DFT-LDA gives intermetallic CrRu2 [No. 194] a density of states within about 0.2 eV of the Fermi level of 0.755 states/eV per atom.

HSE predicts that trichromium dicarbide [No. 167] has a density of states within about 0.2 eV of the Fermi level of 0.804 states/eV per atom.

HSE predicts that the (100) intermetallic TiMo2Ga2 surface [No. 127] (16.7 Å slab) has a density of states within about 0.2 eV of the Fermi level of 0.427 states/eV per atom.

GGA-PBEsol gives V4MoPt5 [P4/mmm] a density of states within about 0.2 eV of the Fermi level of 0.737 states/eV per atom, a shear modulus (Hill average) of 158.0 GPa, a Young's modulus (Hill average) of 398.3 GPa, an elastic constant C11 of 588.9 GPa, an elastic constant C12 of 82.07 GPa and an elastic constant C13 of 171.6 GPa.

r2SCAN+D3(BJ) gives a sheet of TaMoSe4 [Pmma] (1 layer) a density of states within about 0.2 eV of the Fermi level of 0.524 states/eV per atom.

HSE gives the (110) intermetallic HfPd4Zn5 surface [No. 123] (6.5 Å slab) (remark: doubtful) a density of states within about 0.2 eV of the Fermi level of 0.306 states/eV per atom.

r²SCAN predicts that intermetallic Ag4Cu [No. 47] has a density of states within about 0.2 eV of the Fermi level of 0.247 states/eV per atom.

DFT-LDA predicts that the (10-10) intermetallic WNi2 surface [No. 191] (7.0 Å slab) has a density of states within about 0.2 eV of the Fermi level of 1.035 states/eV per atom.